{"compound": "tetragonal SrTiO3", "space_group": "I4/mcm", "system": "Hg on Ti's site, net spin 1 μB at charge +1 and 0 μB at charge 0, in a metastable form at charge +1", "method": "HISS", "remark": "one charge is never the lowest (negative U); depends on the cell's size; may include a distortion of the host itself; such barriers missed their lab check, and real ones can be far lower", "classical capture barrier from the configuration-coordinate curves (electron capture at charge +1) [eV]": 0.39, "Marcus capture barrier (electron capture at charge +1) [eV]": 0.46, "classical capture barrier from the configuration-coordinate curves (hole capture at charge 0) [eV]": 0.03, "Marcus capture barrier (hole capture at charge 0) [eV]": 0.02}
{"compound": "Co/Ag(2 ML)/Pt(111) (single adatom, pseudomorphic film)", "method": "GGA-PBEsol", "remark": "not checked against measurements; the added element's arrangement is assumed", "hopping diffusion barrier in the easiest direction [eV]": 0.056}
{"compound": "monoclinic ZrO2 (-111) slab, initially bare and then modified by exchanging O for 2 Cl (5.3 per nm²)", "system": "recoil ejection of ZrCl3 from the surface, kick along the outward normal to the group ZrCl3 as a whole, which has 3 Zr-Cl bonds to the surface and whose Zr lies 1.59 Å below the highest atom, 1.33 nm² cell at 0 K", "method": "HSE06 on r²SCAN geometries", "remark": "not checked against measurements", "frozen-atom removal energy (to take neutral ZrCl3 far away with every atom frozen) [eV]": 6.03}
{"compound": "(2×2)-O/Ru(0001) (0.25 ML, hcp hollow)", "system": "Si atom (in a molecule with no bond to the surface; bonded to O and 3 C) of intact adsorbed SiMe3(OMe), coverage 0.99 per nm²", "method": "PBEsol ΔSCF on r²SCAN+rVV10 geometries", "remark": "its lab check passed, but had no case like this; the hole is probably overscreened in this small cell", "core-level Si 2p3/2 binding energy (from the Fermi level, calibrated to one measured line) [eV]": 100.88}
{"compound": "amorphous In-Ga-Zn oxide (In:Ga:Zn = 5:1:6)", "system": "Zn atom (bonded to 4 O; 3.40 Å from the defect) at interstitial H (charge +1; as a hydroxyl; nearest metals In at 2.4 Å, Zn at 2.5 Å, In at 2.6 Å, In at 2.7 Å and In at 3.0 Å)", "method": "HSE06 on r²SCAN geometries", "remark": "such values missed their lab check; a learned potential made the glass", "quadrupole coupling C_Q of ⁶⁷Zn [MHz]": 28.6}
{"compound": "gaseous ZrH(vinyl)3", "system": "name: hydridotrivinylzirconium", "method": "binary-encounter-Bethe (BEB) theory on G0W0 levels//ωB97X-D3(BJ)", "remark": "not checked against measurements", "total electron-impact ionization cross section at 10 eV [Å²]": 0.247, "total electron-impact ionization cross section at 12 eV [Å²]": 2.02, "total electron-impact ionization cross section at 15 eV [Å²]": 4.95, "total electron-impact ionization cross section at 20 eV [Å²]": 9.83, "total electron-impact ionization cross section at 30 eV [Å²]": 16.4, "total electron-impact ionization cross section at 50 eV [Å²]": 21.3}
{"compound": "zinc-blende gallium phosphide", "space_group": "F-43m, cubic", "system": "v_Ga–Si_Ga center, charge -2, Cs symmetry", "method": "PBEsol at r²SCAN's lattice", "mean distance from Si to 4 P neighbours (for the defect's Si, 64-site cell, one k-point) [Å]": 2.292}
{"compound": "amorphous In-Ga-Zn-O (In:Ga:Zn = 1:3:6)", "system": "O atom (bonded to 2 Ga and 2 Zn; 2.59 Å from the defect) at an O vacancy with one H 4.0 Å away (charge -1; as H on metal; the missing O was bonded to 2 Ga and 2 Zn; the metals nearest to the vacant site are Ga at 1.3 Å, Zn at 1.8 Å, Zn at 2.0 Å, Zn at 3.1 Å and Ga at 3.6 Å)", "method": "LAK on r²SCAN geometries", "remark": "such values missed their lab check; a learned potential made the glass; metals trap two of the electrons, and in HSE06 such forms are almost never as stable as charge +1; includes a lasting rearrangement of the glass", "quadrupole coupling C_Q of ¹⁷O [MHz]": 3.99}
{"compound": "ordered Ga0.25Al0.75P", "space_group": "P-43m, cubic", "system": "Si_Al center, an ordered alloy", "method": "r²SCAN", "Bader charge of the Si atom (defect charge +1) [e]": 2.04}
{"compound": "H-decorated P_Si near the interface of SiO2 on Si(001), interface model 3", "system": "3.4 Å into the Si from interface 1", "method": "HISS", "remark": "one site in one model; the same calculation in HSE06 missed its lab check", "transition level above valence band of Si (+2/0) [eV]": 0.45}
{"compound": "zinc-blende GaAs", "space_group": "F-43m", "system": "interstitial Mo, net spin 1 μB at charge +1 and 0 μB at charge 0", "method": "HSE", "remark": "such barriers missed their lab check, and real ones can be far lower", "classical capture barrier from the configuration-coordinate curves (electron capture at charge +1) [eV]": 0.27, "Marcus capture barrier (electron capture at charge +1) [eV]": 0.16, "Marcus capture barrier (hole capture at charge 0) [eV]": 0.74}
{"compound": "zircon-type ZrSiO4", "system": "Al_Si–Al_Si center, charge -1, spin 1/2, about Cs symmetry, nucleus: Si with 4 O at 1.62 to 1.63 Å, 3.55 Å from the atom with the most spin, mean of 2 alike", "method": "PBEsol on HSE06 geometries", "remark": "this charge is never the stable one; the isotropic part lacks core polarization", "isotropic ²⁹Si hyperfine coupling a [MHz]": 1.80, "axial ²⁹Si hyperfine coupling b (A∥ = a + 2b) [MHz]": -0.16}
{"compound": "F- and NH-containing amorphous Si3N4 after atomic rearrangement", "system": "one impact of a neutral 15 eV Ar atom, incident along the normal, aimed at a point 0.1 Å from the middle of the widest gap between the top atoms, on a line that passes 0.24 Å from H 1.7 Å below the top and 0.37 Å from N 2.5 Å below the top, slab at 0 K, depths below the host's highest atom, negative above it", "method": "r²SCAN molecular dynamics", "remark": "one trajectory, not a mean; a learned potential made the glass", "depth of the projectile (at 57.1 fs) [Å]": 1.79, "depth of the projectile (at 79.5 fs) [Å]": 1.90, "depth of the projectile (at 117.5 fs) [Å]": 1.30, "depth of the projectile (at 172.4 fs) [Å]": 0.13, "depth of the projectile (at 195 fs) [Å]": -0.44, "depth of the projectile (at 237.7 fs) [Å]": -1.57}
{"compound": "monoclinic hafnium oxide", "system": "La_Hf–C_O center, on the O site with 4 Hf neighbours at a mean 2.20 Å, net spin 0 μB at charge -1 and 1 μB at charge -2, in a metastable form at charge -2", "method": "HISS", "mass-weighted displacement ΔQ between the charge states (-1/-2) [amu^½ Å]": 5.67, "largest displacement of an atom between the charge states (-1/-2) [Å]": 0.53}
{"compound": "amorphous gallium zinc oxide with an atomic Ga:Zn ratio of 5:1", "system": "O atom (bonded to 3 Ga; 3.07 Å from the defect) at an O vacancy holding one H (charge -1; as H on metal; the missing O was bonded to 3 Ga; nearest metals Ga at 1.5 Å, Ga at 1.5 Å, Ga at 1.8 Å, Ga at 3.3 Å and Ga at 3.5 Å)", "method": "r²SCAN", "remark": "such values missed their lab check; a learned potential made the glass; metals trap two of the electrons", "quadrupole coupling C_Q of ¹⁷O [MHz]": 5.75, "field-gradient asymmetry η": 0.12}
{"compound": "ordered Ga0.5Al0.5Sb", "space_group": "P-4m2, tetragonal", "system": "Ga-site vanadium, an ordered alloy", "method": "HSE", "distance from the V atom to its nearest neighbour, Sb (charge -1) [Å]": 2.71, "displacement of the V atom from the lattice site (charge -1) [Å]": 0.18}
{"compound": "the reaction TaCp2N* → TaCp2* + N* on N-terminated ε-TaN(10-11)", "method": "harmonic transition-state theory on RPBE//rev-vdW-DF2", "remark": "an adsorbate's ring lies on the surface, and has nearly left its metal; the saddle has no imaginary mode on a rigid slab; the barrier may be far too high, as the path may not begin at the reactant's lowest pose", "log10 of the forward rate constant in s⁻¹ (200 °C)": -7.9, "log10 of the forward rate constant in s⁻¹ (300 °C)": -4.4, "log10 of the forward rate constant in s⁻¹ (400 °C)": -2.0}
{"compound": "InGaZnO4 (R3m) with Sr on 6.25% of the Zn sites (7.7×10²⁰ cm⁻³)", "system": "crystal with Ga and Zn in separate layers, periodic array of neutral dopants, at the undoped r2SCAN lattice, site symmetry m, no spin-orbit coupling", "method": "TASK on r²SCAN geometries", "remark": "not checked against measurements", "band velocity relative to the undoped band's (corrected for the array's band folding, conduction band, at the level that one electron per dopant would reach)": 0.99, "spectral weight kept by the unfolded band (conduction band, at the level that one electron per dopant would reach) [%]": 98, "share of the band on Sr (conduction band, at the level that one electron per dopant would reach) [%]": 0.2, "share of the band on the replaced atom before doping (conduction band, at the level that one electron per dopant would reach) [%]": 0.5}
{"compound": "W(110) (clean)", "system": "band of the antisymmetric N-C stretch of CH3 bonded to N (mixed with the rock of CH3 bonded to N; the higher in wavenumber of 2 such; one mode per cell) at the reacting site after the step SiMe3(NMe2) → SiMe3* + NMe2*, 1.1 nm² cell", "method": "GGA-PBEsol", "remark": "such values missed their lab check in r2SCAN+rVV10; the product may have lower forms", "harmonic wavenumber [cm-1]": 1093}
{"compound": "Sn at the coincidence boundary between Ru (0001) and WC-prototype TaN (0001) terminated by Ta", "system": "one solute atom per 1.01 nm², matched at 16:13 surface cells, rotated by 13.9°, TaN strained by 2.2% and 2.2%", "method": "GGA-PBEsol", "remark": "the same calculation in r2SCAN missed its lab check; an idealized interface, with no sites tried inside the TaN; the conductor would break within itself first", "Rice-Wang change in the work of separation per solute atom (negative if embrittling) (solute on the TaN fracture surface) [eV]": -1.39}
{"compound": "4H-silicon carbide", "space_group": "P63mc, hexagonal", "system": "Ga_Si–Ga_Si center, 4H polytype, charge -1, spin 1/2, on the hexagonal site of Si and the hexagonal site of Si, about Cs symmetry, nucleus: Si with 4 C at 1.82 to 1.90 Å, 1.82 Å from the atom with the most spin", "method": "PBEsol on HSE06 geometries", "remark": "the isotropic part lacks core polarization", "isotropic ²⁹Si hyperfine coupling a [MHz]": 12.1, "axial ²⁹Si hyperfine coupling b (A∥ = a + 2b) [MHz]": 0.00}
{"compound": "amorphous In-Ga-Zn-O (In:Ga:Zn = 2:1:1)", "system": "O atom (bonded to 3 In and 1 Zn; 3.10 Å from the defect) at an O vacancy with one H 2.2 Å away (charge -1; as H on metal; the missing O was bonded to 1 In and 2 Ga; the metals nearest to the vacant site are Ga at 1.0 Å, Ga at 1.8 Å, In at 2.7 Å, In at 3.0 Å and Zn at 3.4 Å)", "method": "r²SCAN", "remark": "not checked against measurements; a learned potential made the glass; metals trap two of the electrons, and in HSE06 such forms are almost never as stable as charge +1; without the cell's charged background, about 0.2 eV higher per unit of positive charge; with the core hole its sign may differ", "initial-state O 1s binding-energy shift (relative to its element's mean in the defect-free film) [eV]": -0.30, "initial-state O 1s binding-energy shift (relative to the same atom without the defect) [eV]": 0.03}
{"compound": "Si", "space_group": "Fd-3m", "system": "interstitial La at the perfect screw dislocation, Burgers vector 1/2⟨110⟩, line along ⟨110⟩, core structure: glide set, reconstructed with a double period, one defect per 15.4 Å of line", "method": "HSE06 on r²SCAN geometries", "remark": "not checked against measurements", "most stable charge state (at the core, Fermi level at mid-gap) [e]": 1, "most stable charge state (in the bulk, Fermi level at mid-gap) [e]": 1, "transition level above the bulk valence band (+1/0, at the core) [eV]": 0.72, "transition level above the bulk valence band (+3/+1, in the bulk) [eV]": 0.13, "transition level above the bulk valence band (+1/0, in the bulk) [eV]": 0.67, "transition level above the bulk valence band (0/-1, in the bulk) [eV]": 1.00}
{"compound": "an As vacancy near the interface of pseudomorphic Al0.25Ga0.75As on GaAs(001)", "system": "5.0 Å into the Al0.25Ga0.75As from interface 1, at a site bonded to 1 Al + 3 Ga", "method": "TASK", "remark": "one site in one model; a metastable level in HSE06; includes a wider rearrangement of the stack; not converged with the cell's size; the same calculation in HSE06 missed its lab check", "transition level above valence band of GaAs (-1/-2) [eV]": 1.11}